Computed values

Crystal  Space group  Theory  Closest Fe–Ge contact distance [Å]  Minimum Fe–Fe interatomic distance [Å]  Closest Ba–Ge contact distance [Å]
hexagonal BaFe₃Ge₂  P6₃/mmc  DFT (r2SCAN)  2.45  2.53  3.35